DFT results

Within r2SCAN+rVV10, the reaction HF(g) → F(surface) + 1/2 H2(g) on single-layer MoS$_2$ with 5.7 adsorbed F atoms per nm² (1.40 nm² surface cell) (remark: not checked against measurements; a rebuilt layer, which a real surface needn't reach; its electronic state is in doubt) is found to have an avg. reaction energy, zero to current coverage of 0.91 eV.